B2GP-PLYP-D3(BJ)//ωB97X-D3(BJ) predicts that the gas-phase dissociative ionization e⁻ + InMe(NEtMe) → In(NEtMe)⁺ + CH3 + 2 e⁻ (remark: not checked against measurements) has a 0 K thermochemical limit for the reaction of 7.49 eV. r2SCAN-D4//ωB97X-D3(BJ) predicts that the gas-phase dissociative electron attachment e⁻ + ZrMe(OMe) → Zr(OMe)⁻ + CH3 (remark: not checked against measurements; a ground state's spin is unsure) has a 0 K thermochemical limit for the reaction of 2.35 eV. CCSD(T)//ωB97X-D3(BJ) predicts that the gas-phase dissociative electron attachment e⁻ + LaHEt2 → LaEt2⁻ (rearranged) + H (remark: not checked against measurements) has a 0 K thermochemical limit for the reaction of 2.17 eV. PBE0-D3(BJ)//ωB97X-D3(BJ) predicts that the gas-phase dissociative ionization e⁻ + Ru(chd)(CO)2 → Ru(chd)(CO)⁺ + CO + 2 e⁻ (chd: 1,3-cyclohexadiene) (remark: not checked against measurements) has a 0 K thermochemical limit for the reaction of 8.67 eV. CCSD(T)//ωB97X-D3(BJ) gives the gas-phase dissociative electron attachment e⁻ + MoOCl3 → MoOCl2⁻ + Cl (remark: not checked against measurements; some of this molecule's thresholds have a large triples correction) a 0 K thermochemical limit for the reaction of 1.13 eV. r2SCAN-D4//ωB97X-D3(BJ) gives the gas-phase dissociative electron attachment e⁻ + TiCpBr → TiBr + Cp⁻ (remark: not checked against measurements) a 0 K thermochemical limit for the reaction of 2.77 eV. ωB97M-V//ωB97X-D3(BJ) predicts that the gas-phase ion-pair formation e⁻ + Ta(NtBu)(NMe2)3 → Ta(NtBu)(NMe2)2⁺ + NMe2⁻ + e⁻ (remark: not checked against measurements) has a 0 K thermochemical limit for the reaction of 9.47 eV. PBE0-D3(BJ)//ωB97X-D3(BJ) predicts that the gas-phase dissociative electron attachment e⁻ + IrCp(C2H4)(CO) → IrCp(CO)⁻ + C2H4 (remark: not checked against measurements) has a 0 K thermochemical limit for the reaction of 1.15 eV. CCSD(T)//ωB97X-D3(BJ) predicts that the NBr2⁺ + H + 2e⁻ channel in electron ionization of gaseous NHBr2 (remark: not checked against measurements) has a 0 K thermochemical limit for the reaction of 13.02 eV. ωB97M-V//ωB97X-D3(BJ) gives the gas-phase dissociative electron attachment e⁻ + YCl2(OiPr) → YCl(OiPr)⁻ + Cl (remark: not checked against measurements) a 0 K thermochemical limit for the reaction of 4.24 eV. r2SCAN-D4//ωB97X-D3(BJ) gives the gas-phase dissociative electron attachment e⁻ + Ni(MeCp)(allyl) → Ni(MeCp)⁻ + allyl (remark: not checked against measurements; a ground state's spin is unsure) a 0 K thermochemical limit for the reaction of 2.67 eV. PBE0-D3(BJ)//ωB97X-D3(BJ) predicts that the gas-phase ion-pair formation e⁻ + AcOMe → CH3OCO⁺ + CH3⁻ + e⁻ (parent molecule: methyl acetate) (remark: not checked against measurements) has a 0 K thermochemical limit for the reaction of 11.48 eV. B2GP-PLYP-D3(BJ)//ωB97X-D3(BJ) predicts that the gas-phase dissociative electron attachment e⁻ + AlMe2(dmp) → AlMe(dmp)⁻ + CH3 (dmp: 3-dimethylaminopropyl) (remark: not checked against measurements) has a 0 K thermochemical limit for the reaction of 3.47 eV. r2SCAN-D4//ωB97X-D3(BJ) predicts that the gas-phase ion-pair formation e⁻ + GaH2Et → GaH2⁻ + C2H5⁺ + e⁻ (remark: not checked against measurements) has a 0 K thermochemical limit for the reaction of 9.93 eV. PBE0-D3(BJ)//ωB97X-D3(BJ) gives the gas-phase dissociative electron attachment e⁻ + ZnMe(OEt) → ZnMe⁻ + OEt (remark: not checked against measurements; a structure keeps a stray imaginary mode) a 0 K thermochemical limit for the reaction of 2.74 eV. ωB97M-V//ωB97X-D3(BJ) predicts that the gas-phase dissociative ionization e⁻ + i-C3F7I → CF3CICF3⁺ + F + 2 e⁻ (parent molecule: heptafluoro-2-iodopropane) has a 0 K thermochemical limit for the reaction of 13.73 eV. B2GP-PLYP-D3(BJ)//ωB97X-D3(BJ) predicts that the gas-phase dissociative ionization e⁻ + EtCOOH → CH3CH2CO2 + H⁺ + 2 e⁻ (parent molecule: propionic acid) (remark: this method's mean absolute error is over its lab check's limit) has a 0 K thermochemical limit for the reaction of 18.20 eV. B2GP-PLYP-D3(BJ)//ωB97X-D3(BJ) gives the gas-phase ion-pair formation e⁻ + Me2S → CH3SCH2⁺ + H⁻ + e⁻ (parent molecule: dimethyl sulfide) (remark: not checked against measurements) a 0 K thermochemical limit for the reaction of 10.33 eV. r2SCAN-D4//ωB97X-D3(BJ) predicts that the gas-phase ion-pair formation e⁻ + SiH2FCl → SiH2Cl⁺ + F⁻ + e⁻ (remark: not checked against measurements) has a 0 K thermochemical limit for the reaction of 11.17 eV. CCSD(T)//ωB97X-D3(BJ) predicts that the gas-phase dissociative electron attachment e⁻ + GaH2(OSiMe3) → GaH2 + OSiMe3⁻ (remark: not checked against measurements) has a 0 K thermochemical limit for the reaction of 1.87 eV. B2GP-PLYP-D3(BJ)//ωB97X-D3(BJ) predicts that O⁺ fragment ion production via e⁻ + SbO(OH) → Sb(OH) + O⁺ + 2e⁻ in the gas phase (remark: not checked against measurements) has a 0 K thermochemical limit for the reaction of 18.50 eV. B2GP-PLYP-D3(BJ)//ωB97X-D3(BJ) predicts that the gas-phase ion-pair formation e⁻ + FeCp2 → FeCp⁺ + Cp⁻ + e⁻ (remark: not checked against measurements) has a 0 K thermochemical limit for the reaction of 9.58 eV. r2SCAN-D4//ωB97X-D3(BJ) gives the gas-phase dissociative electron attachment e⁻ + Hacac → CH3C(CH)OH⁻ + CH3CO (parent molecule: acetylacetone (enol)) (remark: not checked against measurements) a 0 K thermochemical limit for the reaction of 3.64 eV. r2SCAN-D4//ωB97X-D3(BJ) gives the gas-phase dissociative ionization e⁻ + Si(CH2SiMe3)(OMe)3 → Si(CH2SiMe3)(OMe)2 + OCH3⁺ (rearranged) + 2 e⁻ (remark: not checked against measurements) a 0 K thermochemical limit for the reaction of 12.31 eV. r2SCAN-D4//ωB97X-D3(BJ) gives dissociative electron attachment to gas-phase ZrOBr2 yielding O⁻ and ZrBr2 (remark: not checked against measurements) a 0 K thermochemical limit for the reaction of 6.09 eV. PBE0-D3(BJ)//ωB97X-D3(BJ) predicts that the gas-phase dissociative ionization e⁻ + Mg(vinyl)Cl → MgCl⁺ + C2H3 + 2 e⁻ (remark: not checked against measurements) has a 0 K thermochemical limit for the reaction of 10.69 eV. r2SCAN-D4//ωB97X-D3(BJ) gives the gas-phase dissociative ionization e⁻ + SnCl(NMe2)2 → SnCl(NMe2) + NMe2⁺ + 2 e⁻ (remark: not checked against measurements; a ground state's spin is unsure; the ion is taken intact, though it has a lower isomer) a 0 K thermochemical limit for the reaction of 9.35 eV. CCSD(T)//ωB97X-D3(BJ) predicts that the gas-phase dissociative electron attachment e⁻ + SnMe3(OH) → SnMe2(OH) + CH3⁻ (remark: not checked against measurements) has a 0 K thermochemical limit for the reaction of 2.91 eV. PBE0-D3(BJ)//ωB97X-D3(BJ) predicts that the gas-phase dissociative ionization e⁻ + GeF(dmamp) → GeF + dmamp⁺ (rearranged) + 2 e⁻ (dmamp: 1-dimethylamino-2-methyl-2-propoxo) (remark: not checked against measurements) has a 0 K thermochemical limit for the reaction of 9.37 eV. r2SCAN-D4//ωB97X-D3(BJ) predicts that the gas-phase dissociative ionization e⁻ + WF3(NH2) → WF2(NH2)⁺ + F + 2 e⁻ (remark: not checked against measurements; a ground state's spin is unsure) has a 0 K thermochemical limit for the reaction of 12.93 eV. CCSD(T)//ωB97X-D3(BJ) gives the gas-phase ion-pair formation e⁻ + BCl2(NHMe) → BCl(NHMe)⁺ + Cl⁻ + e⁻ (remark: not checked against measurements) a 0 K thermochemical limit for the reaction of 8.27 eV. CCSD(T)//ωB97X-D3(BJ) predicts that the gas-phase dissociative electron attachment e⁻ + WOF2 → WOF⁻ + F (remark: not checked against measurements; a ground state's spin is unsure) has a 0 K thermochemical limit for the reaction of 4.28 eV.